Crystal & System & Functional & Remark & Result \\
\hline
a-InGaZnO (In:Ga:Zn = 10:1:1) & In atom (bonded to 5 O; to 6 O without the defect; 2.31 Å from the defect) at an O vacancy (charge +2; the missing O was bonded to 2 In, 1 Ga and 1 Zn; nearest metals Zn at 1.9 Å, In at 2.3 Å, In at 2.5 Å, Ga at 2.5 Å and Ga at 3.6 Å) & LAK on r2SCAN geometries & such values missed their lab check, which had only other elements; a learned potential made the glass & quadrupole coupling C_Q of ¹¹⁵In 314 MHz \\
a-InGaZnO$_4$ & In atom (bonded to 5 O; 3.52 Å from the defect) at an O vacancy (charge 0; the missing O was bonded to 1 In and 3 Zn; nearest metals Zn at 1.7 Å, Zn at 1.9 Å, In at 2.0 Å, Zn at 2.5 Å and Ga at 3.5 Å) & r2SCAN meta-GGA & such values missed their lab check, which had only other elements; a learned potential made the glass; it may ionize in a larger cell & quadrupole coupling C_Q of ¹¹⁵In 139 MHz; field-gradient asymmetry η 0.68 \\
a-InGaZnO (In:Ga:Zn = 2:1:2) & In atom (bonded to 4 O; 3.49 Å from the defect) at an O vacancy (charge 0; the missing O was bonded to 1 In, 1 Ga and 1 Zn; nearest metals Ga at 1.6 Å, Zn at 1.6 Å, In at 2.0 Å, In at 3.5 Å and Ga at 3.6 Å) & r2SCAN meta-GGA & such values missed their lab check, which had only other elements; a learned potential made the glass & quadrupole coupling C_Q of ¹¹⁵In 321 MHz; field-gradient asymmetry η 0.07 \\
a-InGaZnO (In:Ga:Zn = 1:4:1) & In atom (bonded to 5 O; 2.85 Å from the defect) at interstitial H (charge -1; as H on metal; nearest metals Ga at 1.6 Å, Zn at 2.5 Å, Ga at 2.7 Å, In at 2.9 Å and In at 3.3 Å) & r2SCAN meta-GGA & such values missed their lab check, which had only other elements; a learned potential made the glass; usually not the lowest form at this charge & quadrupole coupling C_Q of ¹¹⁵In -156 MHz; field-gradient asymmetry η 0.71 \\
a-InGaZnO (In:Ga:Zn = 5:1:3) & In atom (bonded to 5 O at 2.11 to 2.22 Å), defect-free, melt-quenched sample 1 & HSE06 on r2SCAN geometries & such values missed their lab check, which had only other elements; a learned potential made the glass & quadrupole coupling C_Q of ¹¹⁵In 189 MHz \\
amorphous In-Ga-Zn oxide (In:Ga:Zn = 3:1:2) & In atom (bonded to 6 O at 2.09 to 2.28 Å), defect-free, quenched sample 3 & HSE06 on r2SCAN geometries & such values missed their lab check, which had only other elements; a learned potential made the glass & quadrupole coupling C_Q of ¹¹⁵In -153 MHz \\
amorphous In-Ga-Zn oxide (In:Ga:Zn = 1:3:6) & In atom (neighbours O at 2.11, 2.14, 2.18, 2.22, 2.23 and 2.30 Å; nearest metal Zn at 3.13 Å; 2.89 Å from the defect) at interstitial H (charge +1; as a hydroxyl; nearest metals Ga at 2.3 Å, Zn at 2.5 Å, In at 2.6 Å, In at 2.9 Å and Ga at 2.9 Å) & LAK on r2SCAN geometries & such values missed their lab check, which had only other elements; a learned potential made the glass & quadrupole coupling C_Q of ¹¹⁵In -185 MHz; field-gradient asymmetry η 0.36 \\
non-crystalline In-Ga oxide of metal composition In:Ga = 1:5 & In atom (bonded to 5 O; 2.63 Å from the defect) at interstitial H (charge -1; as a hydroxyl; nearest metals Ga at 2.4 Å, Ga at 2.4 Å, In at 2.5 Å, In at 2.6 Å and Ga at 3.0 Å) & HSE06 on r2SCAN geometries & such values missed their lab check, which had only other elements; a learned potential made the glass; metals trap two of the electrons, and in HSE06 such forms are almost never as stable as charge +1; the sign means little, as η is near 1 & quadrupole coupling C_Q of ¹¹⁵In -294 MHz \\
amorphous In-Ga-Zn oxide (In:Ga:Zn = 1:3:2) & In atom (bonded to 5 O; 3.21 Å from the defect) at interstitial H (charge -1; as H on metal; nearest metals In at 1.8 Å, Ga at 2.7 Å, Ga at 2.7 Å, Zn at 2.8 Å and Zn at 2.9 Å) & HSE06 on r2SCAN geometries & such values missed their lab check, which had only other elements; a learned potential made the glass; usually not the lowest form at this charge & quadrupole coupling C_Q of ¹¹⁵In 286 MHz \\
amorphous In-Ga-Zn oxide (In:Ga:Zn = 3:1:1) & In atom (bonded to 5 O at 2.12 to 2.26 Å), defect-free, quenched sample 3 & LAK on r2SCAN geometries & such values missed their lab check, which had only other elements; a learned potential made the glass & quadrupole coupling C_Q of ¹¹⁵In 161 MHz \\
a-InGaZnO (In:Ga:Zn = 1:2:1) & In atom (bonded to 6 O; 3.46 Å from the defect) at an O vacancy holding one H (charge +1; as H on metal; the missing O was bonded to 1 Ga and 3 Zn; nearest metals Zn at 1.7 Å, Zn at 1.9 Å, Zn at 2.1 Å, Ga at 2.7 Å and In at 3.5 Å) & LAK on r2SCAN geometries & such values missed their lab check, which had only other elements; a learned potential made the glass & quadrupole coupling C_Q of ¹¹⁵In 124 MHz \\
a-InGaZnO (In:Ga:Zn = 1:1:2) & In atom (bonded to 5 O; 3.78 Å from the defect) at an O vacancy (charge +2; the missing O was bonded to 1 In, 1 Ga and 2 Zn; nearest metals Zn at 2.4 Å, In at 2.5 Å, Zn at 2.7 Å, Zn at 2.9 Å and Ga at 3.0 Å) & r2SCAN meta-GGA & such values missed their lab check, which had only other elements; a learned potential made the glass; includes a lasting rearrangement of the glass; the sign means little, as η is near 1 & quadrupole coupling C_Q of ¹¹⁵In 340 MHz; field-gradient asymmetry η 0.98 \\
a-InGaZnO (In:Ga:Zn = 4:2:3) & In atom (with a share of the trapped electrons; neighbours O at 2.11, 2.18, 2.21 and 2.38 Å; nearest metal Ga at 2.76 Å; 3.03 Å from the defect) at interstitial H (charge -1; as a hydroxyl; nearest metals Zn at 2.7 Å, Ga at 2.7 Å, Zn at 2.7 Å, In at 2.8 Å and In at 3.0 Å) & HSE06 on r2SCAN geometries & such values missed their lab check, which had only other elements; a learned potential made the glass; metals trap two of the electrons, and in HSE06 such forms are almost never as stable as charge +1; includes a lasting rearrangement of the glass; the sign means little, as η is near 1 & quadrupole coupling C_Q of ¹¹⁵In -222 MHz; field-gradient asymmetry η 0.98 \\
a-InGaZnO (In:Ga:Zn = 2:1:1) & In atom (bonded to 6 O; 2.67 Å from the defect) at interstitial H (charge +1; as a hydroxyl; nearest metals Ga at 2.3 Å, Zn at 2.5 Å, In at 2.7 Å, Ga at 2.7 Å and Zn at 2.8 Å) & r2SCAN meta-GGA & such values missed their lab check, which had only other elements; a learned potential made the glass & quadrupole coupling C_Q of ¹¹⁵In -163 MHz; field-gradient asymmetry η 0.74 \\
non-crystalline In-Zn oxide of metal composition In:Zn = 2:1 & In atom (bonded to 5 O; 3.60 Å from the defect) at an O vacancy holding two H (charge 0; as two H on metals; the missing O was bonded to 4 In; nearest metals In at 2.1 Å, In at 2.2 Å, In at 2.7 Å, In at 3.0 Å and In at 3.5 Å) & HSE06 on r2SCAN geometries & such values missed their lab check, which had only other elements; a learned potential made the glass; the structure isn't a minimum in HSE06 & quadrupole coupling C_Q of ¹¹⁵In 380 MHz \\
a-InGaZnO (In:Ga:Zn = 5:1:6) & In atom (bonded to 5 O at 2.08 to 2.22 Å), defect-free, melt-quenched sample 2 & HSE06 on r2SCAN geometries & such values missed their lab check, which had only other elements; a learned potential made the glass & quadrupole coupling C_Q of ¹¹⁵In -186 MHz \\